formula	case	method	remark	NQCC C_Q for ¹⁷O [MHz]
InGaZnO4 in the amorphous state	O atom (bonded to 1 In and 2 Ga at 1.84 to 2.12 Å), pristine, quenched model 3	HSE06 on r²SCAN geometries	such values missed their lab check; a learned potential made the glass	5.69